When atomic O_ads on the (111) face of Al in Fm-3m (unreconstructed, with the B step (close-packed, with a triangular microfacet), on the vicinal (332) surface with terraces 13.1 Å wide, one O per 8.5 Å of step, with O at the step, in an fcc hollow, bonded to 2 Al of the step's edge and 1 Al of the terrace) is calculated with RPBE on rescaled PBEsol geometries (remark: not checked against measurements), the energy relative to its best terrace site is 0.02 eV.
We ran DD-RSH-CAM + a hydrogenic model with r²SCAN's band mass on aluminum replacing magnesium (AlMg) in MgZnSe2 in P-4m2 (an ordered alloy) (remark: this method missed its lab check) and found that its transition level above valence band (+1/0) is 3.71 eV and its transition level below conduction band (+1/0) is 0.04 eV.
When the complex formed by nitrogen replacing oxygen and lithium replacing magnesium (NO–LiMg) in rocksalt MgO (charge -1, spin 1/2, about C4v symmetry, nucleus: O with 1 Li at 2.04 Å and 5 Mg at 2.04 to 2.08 Å, 4.27 Å from the atom with the most spin) is calculated with HSE06, the principal ¹⁷O hyperfine value (smallest in size) is -0.15 MHz, the principal ¹⁷O hyperfine value (middle in size) is -0.15 MHz, the principal ¹⁷O hyperfine value (largest in size) is -1.03 MHz and the core-polarization part of the isotropic ¹⁷O hyperfine coupling is 0.12 MHz.
When a Ga atom (bonded to 4 O; to 5 O without the defect; 3.44 Å from the defect) at an O vacancy holding two H (charge 0; as two H on metals; the missing O was bonded to 3 Ga; nearest metals Ga at 1.9 Å, Ga at 2.2 Å, Ga at 2.6 Å, Ga at 2.7 Å and Ga at 2.9 Å) in amorphous Ga2O3 is calculated with HSE06 on r²SCAN geometries (remark: such values missed their lab check; a learned potential made the glass), the quadrupole coupling C_Q of ⁷¹Ga is -9.2 MHz.
When an As vacancy with added H near the Al2O3/Ga-terminated GaAs(001) interface (1.7 Å into the GaAs from interface 1, the upper cation-terminated (001) face of GaAs against Al2O3) is calculated with HISS (remark: one site in one model; one charge is only metastable; the glass itself may hold the carrier; the passivant doesn't stay bonded at the defect; includes a wider rearrangement of the stack; its depth differs with its charge; the same calculation in HSE06 missed its lab check), the transition level above valence band of GaAs (0/-1) is 2.50 eV.
We ran r²SCAN+rVV10 on the band of the rock of CH3 bonded to C (the 3rd highest in wavenumber of 3 such; 4 modes per cell) at the reacting site before the step ZnEt* → Zn* + Et* (earlier: ZnEt2 dissociates at its bond to Et) on bare Ir(111) (1.0 nm² cell) (remark: not checked against measurements; noisy force constants) and found that its infrared intensity (per cell, field normal to the surface) is 1.4 km/mol.
We ran HSE06 (partly with r²SCAN force constants) + T-matrix and Boltzmann transport on fluorine replacing carbon (FC) in zincblende SiC (charge +2, 1 unpaired electron, no free-carrier scattering, 1e20 defects/cm³) (remark: the same calculation in r2SCAN missed its lab check on dopants that give free carriers; the defect's scattering is probably a little low; leaves out scattering by the defect's spin or reorientation; may not be converged in the phonon mesh; from a small supercell, whose images affect the defect strongly; rough, as an atom is too loosely held to be harmonic) and found that its reduction of the lattice thermal conductivity at 300 K is 66 % and its added thermal resistivity at 300 K is 3.6 m K/kW.
When the complex formed by titanium replacing zirconium and germanium replacing zirconium (TiZr–GeZr) in monoclinic ZrO2 in P21/c (charge +1, spin 1/2, about C1 symmetry) is calculated with DD-PBE0 on HSE06 geometries (remark: a lower, rearranged state exists), the net spin on all the Ge atoms is -0.01 electrons, the net spin on all the O atoms is 1.05 electrons, the net spin on all the Ti atoms is -0.03 electrons and the net spin on all the Zr atoms is -0.01 electrons.
We ran HISS on Zn_Hf point defect close to the interface of amorphous HfO2 on amorphous InGaZn4O7 (1.7 Å into the amorphous HfO2 from interface 1, at a site bonded to 7 O, Fermi level at the VBM of amorphous InGaZn4O7, against hcp Zn and hcp Hf) (remark: one site in one model; a hybrid's energy for a metal is a doubtful reference; not checked against measurements) and found that its formation energy (charge -2) is 13.28 eV.
We ran ωB97M-V//ωB97X-D3(BJ) on the gas-phase ligand exchange WCl5 + GeH4 → WHCl4 + GeH3Cl (remark: not checked against measurements; strong spin-orbit coupling is left out) and found that its activation enthalpy at 298 K (from separated reactants, doublet path) is 66.9 kJ/mol.
We ran r²SCAN+rVV10 on a Si atom (bonded to 2 C and 2 Cl, and to O of the surface) of intact adsorbed SiMe2Cl2 on HfO2 (amorphous, 6.7 surface OH per nm²) (coverage 0.84 per nm²) (remark: one small patch, and a learned potential made the glass; at best metastable, as a reacted form is lower; a bond of the surface opens) and found that its shortest bond length Si-C is 1.86 Å, its longest bond length Si-C is 1.88 Å, its shortest bond length Si-Cl is 2.35 Å, its longest bond length Si-Cl is 2.39 Å, its bond length Si-O (to the surface) is 1.66 Å and its height above the adsorbate-free surface's top heavy atom is 0.1 Å.
When diffusion of the pair of substitutional Mg and a vacancy on Ni sites along the (011) twin boundary in MnP-type NiSi is calculated with r²SCAN (remark: not checked against measurements; a path might leave an antisite behind), the migration barrier (along [100]) is 1.98 eV, the migration barrier (along [01-1]) is 2.36 eV, the migration barrier in the easiest direction minus the bulk's is -0.41 eV and the migration barrier in the easiest direction minus the bulk's, plus the segregation energy is -1.36 eV.
When C on B's site next to a vacancy of B in h-BN in P63/mmc (at the measured lattice, charge 0, Cs symmetry, local vibrational mode: the only one, mainly a stretch of N-C) is calculated with PBEsol (remark: may lie within the host's longitudinal optical band), the harmonic wavenumber is 1547 cm-1.
When wz-GaN with a cation-site Lu concentration of 33.3% ((0001) film at 0% biaxial strain, one quasi-random Ga32Lu16N48 cell, lowest unconstrained path found for polarization reversal in 48 formula units) is calculated with r²SCAN+rVV10 (remark: not checked against measurements), the switching barrier is 74.0 meV per formula unit.
When an In atom (bonded to 6 O at 2.06 to 2.32 Å) in a-In–Ga–Zn–O with cation ratio In:Ga:Zn = 3:2:1 (defect-free, quenched sample 7) is calculated with r²SCAN with semicore states (remark: such values missed their lab check, which had only other elements; a learned potential made the glass), the quadrupole coupling C_Q of ¹¹⁵In is 247 MHz.
When a freestanding 0.44-nm-thick (101)-oriented thin film of Al3Zr in I4/mmm (D023 structure, 9 atomic layers, both faces Al-terminated and cut 0.49 Å above the next Al layer) is calculated with r²SCAN (remark: the relaxation wasn't fully converged; magnetic here, unlike the bulk, perhaps spuriously; functionals differ widely on its moments), the largest atomic magnetic moment is 0.12 μB, the lowest atomic magnetic moment (negative if opposed to the largest) is 0.00 μB and the net sum of the atomic magnetic moments (per 9-atom cell) is 0.30 μB.
When the reaction Ti(N(CH3)2)2Cl2* → Ti(CH3NCH2)(N(CH3)2)Cl2* + H* on Si-terminated C54-TiSi2(111) precovered with 17.6 Ti per nm² (1.36 nm² cell) is calculated with harmonic transition-state theory on RPBE//rev-vdW-DF2 (remark: the program warned about an electronic state; an adsorbed state may be short-lived; it may split as it lands; may be too fast, as any rise to the separated fragments isn't counted), the log10 of the forward rate constant in s⁻¹ (200 °C) is 6.5, the log10 of the forward rate constant in s⁻¹ (300 °C) is 7.7 and the log10 of the forward rate constant in s⁻¹ (400 °C) is 8.5.
We ran r²SCAN+rVV10 on P42/nmc tetragonal HfO2:(Sc,H), Sc on 6.25% of cation sites, H on 3.12% of anion sites (stress-free, one quasi-random Hf30Sc2O62H2 cell) and found that its effective coordination number of H is 2.1 and its mean bond length of H is 2.041 Å.
When mode I cleavage on (310) in C in Fd-3m (a cut that shares one atomic plane's atoms between the two sides) is calculated with r²SCAN (remark: this cut was chosen for its relaxed work, and a flat one may break fewer bonds; on a k-mesh that may miss the band edges), the calculated band gap (at a rigid opening of 0.15 Å) is 4.08 eV, the calculated band gap (at a rigid opening of 0.3 Å) is 3.28 eV, the calculated band gap (at a rigid opening of 0.45 Å) is 2.07 eV, the calculated band gap (at a rigid opening of 0.56 Å) is 1.18 eV, the calculated band gap (at a rigid opening of 0.6 Å) is 0.87 eV and the calculated band gap (at a rigid opening of 0.8 Å) is 0.62 eV.
We ran r²SCAN+rVV10 on layered hexagonal Al0.67Sc0.33N with its layers held flat and As on 8.33% of the anion sites (stress-free, one quasi-random Al32Sc16N44As4 cell) and found that its volume per cation site is 23.38 Å³ and its c/a ratio is 1.252.
We ran r²SCAN+rVV10 on the band of the O-H stretch of weakly hydrogen-bonded OH bonded to Si (one mode per cell) at the reacting site before the step O-H* + O-Ru(EtCp)* → (O)2Ru* + EtCpH (earlier: Ru(EtCp)(dmpd) binds at O-H and loses dmpd as Hdmpd; dmpd = 2,4-dimethylpentadienyl) on a-SiO2 terminated by OH at an areal density of 4.1 nm⁻² (1.5 nm² cell) (remark: one small patch, and a learned potential made the glass) and found that its mean length of the stretching bonds is 0.966 Å, its Cartesian force constant between the bond's two atoms (along the bond) is 47.5 eV/Å² and its hydrogen-bond length from H to O is 2.28 Å.
When an O atom (bonded to 2 Ga and 2 Zn; to 2 Ga and 1 Zn without the defect; 2.25 Å from the defect) at an O vacancy holding two H (charge 0; as two H on metals; the missing O was bonded to 1 Ga and 3 Zn; nearest metals Zn at 1.6 Å, Ga at 2.0 Å, Zn at 2.2 Å, Zn at 2.3 Å and Ga at 3.3 Å) in gallium zinc oxide (amorphous, 1 Ga per 5 Zn) is calculated with HSE06 on r²SCAN geometries (remark: such values missed their lab check; a learned potential made the glass), the quadrupole coupling C_Q of ¹⁷O is -4.82 MHz.
We ran r²SCAN on polar Pca2₁ ZrO2 containing Ga on 12.5% of cation sites together with compensating O-site vacancies on 3.12% of O sites (clamped to the polar phase's (111) plane at +2% biaxial strain, in its own lowest orientation, one quasi-random Zr28Ga4O62 cell) (remark: not checked against measurements; the polar phase is strongly distorted; the best-oriented polar phase is strongly distorted) and found that its energy relative to the polar Pca21 film is -1.5 meV per formula unit.
When a freestanding 1.17-nm-thick (10-10)-oriented thin film of Ru in P63/mmc (10 atomic layers, both faces Ru-terminated and cut 0.78 Å above the next layer, with 8.7 F atoms/nm² adsorbed in an ordered layer on the top face) is calculated with r²SCAN (remark: magnetic here, unlike the bulk, perhaps spuriously), the relaxed interlayer spacing (layers 1 and 2 from the top) is 0.881 Å, the relaxed interlayer spacing (layers 2 and 3 from the top) is 1.470 Å and the relaxed interlayer spacing (layers 3 and 4 from the top) is 0.782 Å.